Calculated properties

palladium (Pd) (space group Fm-3m, cubic), Nb on Pd's site at the 1/2⟨110⟩ edge dislocation, slip vector 1/2⟨110⟩ on (111), line sense along ⟨112⟩, one defect per 9.5 Å of dislocation length
functional: DFT-PBEsol
Nb nearest-neighbour distance in bulk: 2.72 Å
Löwdin atomic charge on Nb (bulk): 0.33 e